When C<sub>2</sub>H<sub>6</sub> adsorbed on Si-terminated IrSi(011) (axes b < a < c) is calculated with rev-vdW-DF2, the largest C-H bond length inside the adsorbate is 1.11 Å and the length of the C–C bond in the adsorbed state is 1.52 Å. We ran rev-vdW-DF2 on Mo(110) with adsorbed Mo(CH<sub>3</sub>)Br<sub>3</sub> (remark: some starts fell apart, so it may be short-lived) and found that its largest C-H bond length inside the adsorbate is 1.15 Å.